Simulation summary

| compound | space group | system | expt. | method | remark | ΔEf [eV per atom] |
|---|---|---|---|---|---|---|
| PbSr₄S₅ | I4/mmm, #139 | - | - | SevenNet-l3i5 (machine-learned potential) | - | -1.83 |
| MoIr2Co | Ama2 | - | - | r²SCAN | - | -0.23 |
| BaCaBiF | P4/nmm | - | - | HSE | - | -2.12 |
| Nb4Ga2BC | P312 | - | - | OFR2 | doubtful: it includes the strain energy of another functional's geometry | -0.58 |
| Cd₂Cr₄CAs | P3̄m1, #164 | - | - | PET-OMat-S (machine-learned potential) | not the ground state; doubtful: it relaxed to a cell whose proportions differ from the given one's by over 8% | 0.25 |
| PdCo7Ge4 | P-3m1 | - | - | HSE | doubtful: it includes the strain energy of another functional's geometry | 0.24 |
| ordered ZnS₀.₂₅Se₀.₇₅ | Pmc2₁, #26 | - | - | GGA-PBEsol | - | -0.69 |
| Li₄CaP₂ | Cmmm, #65 | - | - | rev-vdW-DF2 | - | -0.64 |
| NbC | P6̄m2, #187 | - | NbC (face-centred cubic, Fm-3m): formation enthalpy = -140.6 kJ/mol, or -0.7286 eV/atom | PET-MAD-S 1.6 (machine-learned potential) | - | -0.34 |
| ordered FeCo₂Al₀.₅Ga₀.₅ | P4/nmm, #129 | - | - | r²SCAN | - | -0.35 |
| Al₄RuPt₂ | R3m, #160 | - | - | optB88-vdW | doubtful: it includes the strain energy of another functional's geometry | -0.39 |
| LaIrGa2 | Cmcm | - | - | BEEF-vdW | doubtful: it includes the strain energy of another functional's geometry | -0.71 |
| stibnite Sb2S3 | Pnma | - | formation enthalpy = -36 kcal/mol (298 K) | rev-vdW-DF2 | - | -0.39 |
| Co3Cu5 | P4mm | - | - | SevenNet-l3i5 (machine-learned potential) | - | 0.07 |
| In₅Pt₂Hf₄ | P2/m, #10 | - | - | MS-B86bl | doubtful: it includes the strain energy of another functional's geometry | -0.54 |
| BiSnPd₂In | C2/m, #12 | - | - | HSE | - | -0.47 |
| ordered YSe₀.₈S₀.₂ | I4/mmm, #139 | - | - | GGA-PBEsol | - | -1.91 |
| GaBiO₃ | R3̄c, #167 | - | - | MS0 | - | -1.49 |
| Mg2ZnCdO4 | P1 | P1 order | - | vdW-DF2 | - | -2.19 |
| PbHOBr | P6₃mc, #186 | - | - | GGA-PBEsol | - | -1.12 |
| Ti4Ni3 | P6/mmm | - | - | GGA-PBEsol | - | -0.37 |
| CdPd₂Ba | Pmmn, #59 | - | - | GGA-PBEsol | - | -0.48 |
| Ta₂BaKO₆ | Fm3̄m, #225 | - | - | GGA-PBEsol | - | -2.93 |
| Sn₂Sc₂Mg | P4/mbm, #127 | - | - | LDA | doubtful: it includes the strain energy of another functional's geometry | -0.56 |